Simulation summary

formula; space group; case; method; result; experiment
Rb3TaTe4; Cmcm; no spin; r2SCAN+rVV10; volume per atom 42.9 Å^3/atom; -
Ag2PdCl5; P-1; -; HSE06; calculated direct band gap 1.03 eV; -
Ra2TeF2; I4/mmm; -; an optimally tuned hybrid with spin-orbit coupling; calculated band gap 3.93 eV; -
Hf9Pd10; P4/mmm; -; r²SCAN; "site magnetic moment (max.) 1.10 μ_B; saturation magnetization 0.13 T; absolute spin polarisation at the Fermi level 27 %; energy of the lowest non-ferromagnetic order relative to the ferromagnetic state 6 meV per magnetic atom"; -
Na2Pd; I4/mcm; no spin; PBE; "mass per unit volume 3.49 g/cc; crystal binding energy relative to isolated atoms 2.06 eV atom⁻¹; density of states at the Fermi level 0.30 per eV per atom"; -
YCu3Se3; R-3; -; HSE06; calculated band gap 2.06 eV; YCu3Se3 (trigonal, P-3): band gap = 0.88 eV (thermal gap from conductivity)
Zr3Ni3Sb4; I-43d; -; r2SCAN+rVV10; "mass per unit volume 8.36 g/cc; energy relative to the most stable decomposition products -5 meV/atom; crystal binding energy relative to isolated atoms 5.12 eV atom⁻¹"; -
V4CP3; P63/mmc; -; r²SCAN; "rigidity modulus 148 GPa; elastic modulus (E) 359 GPa"; -
RbBiS2; R-3m; -; HSE06; calculated direct band gap 2.45 eV; -
ZrCo2Be; Fm-3m; -; r²SCAN; "mass per unit volume 7.15 g/cc; energy relative to the most stable decomposition products 145 meV/atom; crystal binding energy relative to isolated atoms 4.88 eV atom⁻¹; density of states at the Fermi level 0.33 per eV per atom"; -
KMoO3; Pm-3m; -; HSE06; volume per atom 11.8 Å^3/atom; -
chalcopyrite ZnSiP2; I-42d; -; DD-RSH-CAM with spin-orbit coupling; calculated band gap 2.03 eV; band gap = 2.07 eV (chalcopyrite, pseudodirect)
Y2CuTiO6; P21/c; -; r2SCAN+U; "site magnetic moment (max.) 0.55 μ_B; saturation magnetization 0.00 T; energy of the lowest non-ferromagnetic order relative to the ferromagnetic state -115 meV per magnetic atom"; -
CaNiF6; P-31c; -; r²SCAN; magnetic moment 0.00 μB per atom; -
Li2Si; R-3m; -; r²SCAN; "mass per unit volume 1.38 g/cc; energy relative to the most stable decomposition products 35 meV/atom; crystal binding energy relative to isolated atoms 2.84 eV atom⁻¹; density of states at the Fermi level 0.17 per eV per atom"; Li2Si (C2/m): density = 1.364 g/cm³
AlNbN2; P63mc; -; r²SCAN; heat of formation -1.24 eV atom⁻¹; -
Ba3Au2O6; Pmmm; -; DD-r2SCANH with spin-orbit coupling; calculated band gap 4.09 eV; -
EuRh2Cd2; I4/mmm; -; r²SCAN; bulk modulus 89 GPa; -
TiTcO4; P-421m; -; r²SCAN; heat of formation -2.49 eV atom⁻¹; -
CsKBiAs; P212121; -; HSE06; calculated band gap 0.78 eV; -
LuTaO4; P21; -; r²SCAN; "hole effective mass in the heaviest direction 4.46 m0; hole density-of-states effective mass 4.30 m0; VB1–VB2 splitting at the VBM 0.39 eV; minimum energy spacing between the highest and second-highest valence bands near the band edge 0.14 eV"; -
PdCl3; Immm; -; r2SCAN+rVV10; heat of formation -0.62 eV atom⁻¹; -
RbBi; P212121; -; HSE06+D3; heat of formation -0.41 eV atom⁻¹; -
La2PtH4O2; Cmce; -; r²SCAN; magnetic moment 0.00 μB per atom; -
YNpN2; P4/nmm; -; r²SCAN; volume per atom 14.9 Å^3/atom; -
GdAuSb; P63/mmc; -; r²SCAN; calculated band gap 0.00 eV; -
CsLiSnAs2; I-4m2; -; r²SCAN; heat of formation -0.59 eV atom⁻¹; -
Ca4SnSBr2; Cccm; -; r2SCAN+rVV10; magnetic moment 0.00 μB per atom; -
Pb2ThTiO6; P4mm; -; r2SCANh; "calculated direct band gap 3.74 eV; mass per unit volume 8.32 g/cc; energy relative to the most stable decomposition products 146 meV/atom"; -
CdCo3S4; P-43m; -; r²SCAN; "site magnetic moment (max.) 2.32 μ_B; saturation magnetization 0.00 T; energy of the lowest non-ferromagnetic order relative to the ferromagnetic state -133 meV per magnetic atom"; -
Ag4SO4; I-4; -; r2SCAN+D4; heat of formation -0.74 eV atom⁻¹; -
Gd2NiAu; Fm-3m; -; PBE; volume per atom 22.3 Å^3/atom; -